Computed values

* Cs2KRbSe6 (Cm): LDA (remark: doubtful: it includes the strain energy of another functional's geometry) ΔE_f -0.80 eV/atom